{"formula": "cubic SrLaAuGe", "sg": "F-43m, no. 216", "xc": "BEEF-vdW", "density of states within about 0.2 eV of the Fermi level [states/eV per atom]": 0.132}
{"formula": "orthorhombic ReFeP(010) surface", "sg": "Pnma, no. 62", "case": "7.5 Å thick", "xc": "TM", "density of states within about 0.2 eV of the Fermi level [states/eV per atom]": 0.787, "spin polarisation near the Fermi level [%]": -14.17, "largest spin moment on one atom [μB]": 1.796}